GaAlO3, point defect Sn_Ga in a sheet, 1 out of 7
functional: DFT-PBEsol
ΔE_sub: 2.94 eV